DFT results

Q: What does DFT (PBEsol) give for Ta2VO6 [Cm, #8]?
A: The net magnetization is 0.30 μ_B/atom.

Q: What does DFT (PBEsol) give for the (110) surface of Fe5Sb4 [I4/m, #87] (t_film = 13.1 Å)?
A: The net magnetization is 1.00 μ_B/atom.

Q: What does HSE06 hybrid DFT give for the (110) surface of Co2PdAl3 [P4/mmm, #123] (t_film = 4.0 Å)?
A: The net magnetization is 0.58 μ_B/atom.

Task: estimate the DFT (PBEsol) result for the (100) surface of MnPt7Ge2 [I4/mmm] (3.9 Å film).
Answer: net magnetization 0.47 μ_B/atom

Task: estimate the HSE06 hybrid DFT result for Zn2VO4 [Fd-3m, #227].
Answer: net magnetization 0.14 μ_B/atom

Q: What does r2SCAN meta-GGA give for the (110) surface of BaRuCoO5 [C2/c, #15] (t_film = 10.4 Å) (remark: doubtful)?
A: The net magnetization is 0.13 μ_B/atom.

Task: estimate the DFT (PBEsol) result for Mn2Fe2NiPd2 [I4mm, #107].
Answer: net magnetization 1.37 μ_B/atom

Task: estimate the DFT (PBEsol) result for a (11-20)-cut slab of rubidium hexafluororuthenate(V) (≈8 Å thick, F → Br substitution at the outermost F sites).
Answer: net magnetization 0.38 μ_B/atom

Q: What does optPBE-vdW give for LaCrF6 [Fm-3m, #225]?
A: The net magnetization is 0.38 μ_B/atom.

Task: estimate the HSE12s result for manganese disilicide [I4/mmm, #139].
Answer: net magnetization 0.62 μ_B/atom

Q: What does r2SCAN meta-GGA give for the (10-11) surface of Mn2Fe2Co [R-3m, #166] (t_film = 8.4 Å) (remark: doubtful: the cell isn't fully relaxed)?
A: The net magnetization is 2.11 μ_B/atom.

Q: What does HSE06 hybrid DFT give for TiCrMnAl [F-43m, #216] (remark: doubtful)?
A: The net magnetization is 0.99 μ_B/atom.

Q: What does HSE06 hybrid DFT give for the (100) surface of Cs2MoOBr5 [I4mm, #107] (t_film = 3.7 Å)?
A: The net magnetization is 0.11 μ_B/atom.

Task: estimate the HSEsol result for RbGdTe4 [P4/nbm].
Answer: net magnetization 1.17 μ_B/atom

Q: What does DFT (PBEsol) give for the (100) surface of thallium nickelate [Pnma, #62] (t_film = 10.6 Å)?
A: The net magnetization is 0.05 μ_B/atom.

Q: What does DFT (PBEsol) give for the (11-20) surface of CsTbS2 [R-3m, #166] (t_film = 8.1 Å)?
A: The net magnetization is 1.50 μ_B/atom.

Task: estimate the r2SCAN meta-GGA result for the (110) surface of Cs2KNiF6 [Fm-3m, #225] (t_film = 6.3 Å).
Answer: net magnetization 0.10 μ_B/atom

Q: What does r2SCAN meta-GGA give for the (100) surface of MgNi5 [Cmmm, #65] (t_film = 10.7 Å)?
A: The net magnetization is 0.50 μ_B/atom.

Q: What does HSE06 hybrid DFT give for the (10-10) surface of GdPdAl [P-62m, #189] (t_film = 6.2 Å)?
A: The net magnetization is 2.42 μ_B/atom.

Q: What does HSE06 hybrid DFT give for L12 PtNi3 [Pm-3m]?
A: The net magnetization is 0.71 μ_B/atom.
In the lab, PtNi3 (Pm-3m) shows a saturation moment per atom of 0.415 μB (Cu3Au type, 0 K, ordered state).

Q: What does DFT-LDA give for MgZr3Co2 [P4/mmm]?
A: The net magnetization is 0.00 μ_B/atom.

Task: estimate the r2SCAN meta-GGA result for CrMoFe8Rh2 [P-4m2] (remark: doubtful).
Answer: net magnetization 2.03 μ_B/atom

Task: estimate the N12 result for the (101) surface of Co2ZnAl3 [P4/mmm, #123] (t_film = 10.9 Å).
Answer: net magnetization 0.13 μ_B/atom

Q: What does vdW-DF give for the (11-20) surface of Co4NiCu [P3m1] (4.9 Å film)?
A: The net magnetization is 1.24 μ_B/atom.

Q: What does r2SCAN meta-GGA give for the (110) surface of Ti3Co2Al [P4/mmm, #123] (t_film = 8.0 Å) (remark: doubtful)?
A: The net magnetization is 0.09 μ_B/atom.

Q: What does DFT-LDA give for the (111) surface of Rh3Ni [Pm-3m] (4.3 Å film)?
A: The net magnetization is 0.32 μ_B/atom.

Task: estimate the DFT (PBEsol) result for the (110) surface of IrCoAl2 [P4/mmm, #123] (t_film = 10.3 Å).
Answer: net magnetization 0.00 μ_B/atom

Task: estimate the r2SCAN+rVV10 result for the (101) surface of Ruddlesden-Popper Sr3Fe2O6 (t_film = 7.5 Å) (remark: not the ground state).
Answer: net magnetization 0.91 μ_B/atom

Task: estimate the PBEsol+SOC result for CsCaMnCl6 [C2, #5].
Answer: net magnetization 0.44 μ_B/atom

Q: What does HSE06 hybrid DFT give for Co5Ga [C2/m, #12]?
A: The net magnetization is 1.49 μ_B/atom.

Task: estimate the r2SCAN meta-GGA result for the (100) surface of FeCoPt2 [I4/mmm, #139] (t_film = 3.8 Å).
Answer: net magnetization 1.57 μ_B/atom

Task: estimate the HSE06 hybrid DFT result for Ti3WO8 [P2].
Answer: net magnetization 0.17 μ_B/atom